* diamond (carbon), germanium-vacancy pair (Ge_C–V_C), charge 0, spin 1, about D3d symmetry, nucleus: C with 4 C at 1.51 to 1.56 Å, 1.51 Å from the atom with the most spin, mean of 12 alike: HSE06 isotropic ¹³C hyperfine coupling constant -3.73 MHz, axial component b of the carbon-13 hyperfine tensor (A∥ = a + 2b) 0.81 MHz, integrated spin magnetization in the atom's Voronoi volume 0.006 electrons, net s-electron spin within the atom's projector augmented-wave sphere -0.001 electrons, p contribution to the site's PAW-sphere spin magnetisation 0.003 electrons